Calculated properties

formula & space group & case & functional & remark & result \\
\hline
Al$_{2}$CNb$_{3}$ & P4$_{1}$32, #213 & - & r2SCAN & - & unit cell dimension a 7.095 angstrom \\
NiY$_{8}$ & P-62m, #189 & neutral yttrium self-interstitial, 27-atom cell, Ni-rich & N12 & doubtful: it includes the strain energy of another functional's geometry & E$_{form}$ 1.52 eV \\
Ca3Au2AgIn3 & P-62m & (10-10) surface, 20.5 Å film & vdW-DF3-opt2 & - & calculated band gap 0.00 eV \\
Cd5S4Se & I-4 & (100) surface, 4.6 Å film & HSE06 & - & γ$_{surf}$ 0.62 J/m^2 \\